DFT results

With r2SCAN+rVV10+SOC, we obtain for Mo₂RhPt (P4/mmm) a D(E) averaged from about 0.4 eV below to about 0.4 eV above EF of 0.674 states/eV per atom. Calculations on MgRuO₄ (P2/c) with HSE06 yield a D(E) averaged from about 0.4 eV below to about 0.4 eV above EF of 0.268 states/eV per atom. With r2SCAN, we obtain for La₈SbP₃Te₄ (R-3m) a D(E) averaged from about 0.4 eV below to about 0.4 eV above EF of 0.418 states/eV per atom. With PBEsol, we obtain for a neutral lattice vacancy (V_Ru) (site 1 of 2) in Ru (R-3m) (cell size N_atoms = 36) a D(E) averaged from about 0.4 eV below to about 0.4 eV above EF of 0.880 states/eV per atom. With SOGGA, we obtain for Mg₄Au₅Cu (P4/mmm) a D(E) averaged from about 0.4 eV below to about 0.4 eV above EF of 0.276 states/eV per atom. With LDA, we obtain for a neutral vacancy on the Mo sublattice (V_Mo) in Ti₅MoCu₂ (I4/mmm) (cell size N_atoms = 32) a D(E) averaged from about 0.4 eV below to about 0.4 eV above EF of 1.389 states/eV per atom. Calculations on a Bi substitutional on Ti (Bi_Ti) (next to 3 C and 1 N) in Ti₈C₃N₂ (C2/m) (1 in every 16 substituted) with r2SCAN yield a D(E) averaged from about 0.4 eV below to about 0.4 eV above EF of 0.512 states/eV per atom. With PBEsol, we obtain for a neutral Mg antisite on the Sn site (Mg_Sn) in MgZr₂Sn (I4/mmm) (cell size N_atoms = 36) a D(E) averaged from about 0.4 eV below to about 0.4 eV above EF of 0.753 states/eV per atom.